Simulation summary

Within transition-state theory on ωB97M-V//r²SCAN+rVV10, H2 adsorbed on methylated amorphous SiO2 (a model of SiOCH), with 2.8 Si-CH3 and 1.4 OH per nm², carrying the product of O-H* + Mo(C6H6)2 → O-Mo(C6H6)(C6H6·H)* (1.45 nm² cell) (remark: not checked against measurements; one patch of a glass that a learned potential made; the slab may have a lower form) is found to have a log10(k_des/s⁻¹) for molecular desorption at 150 °C of 12.7, a log10(k_des/s⁻¹) for molecular desorption at 250 °C of 12.7, a log10(k_des/s⁻¹) for molecular desorption at 350 °C of 12.6 and a log10(k_des/s⁻¹) for molecular desorption at 450 °C of 12.6. Mo(CO)6 adsorbed on a full inhibitor layer of pivalic acid (bound by tBuCOOH → C5H9O2* + ½ H2; 3.9 per nm²), less one molecule per cell, on bare TiN(100) (1.78 nm² cell) was studied in transition-state theory on optB88-vdW//r²SCAN+rVV10 (remark: not checked against measurements; its electronic state is in doubt; with estimated vibrations), where its log10(k_des/s⁻¹) for molecular desorption at 150 °C equals 11.2, its log10(k_des/s⁻¹) for molecular desorption at 250 °C equals 12.2 and its log10(k_des/s⁻¹) for molecular desorption at 350 °C equals 12.9.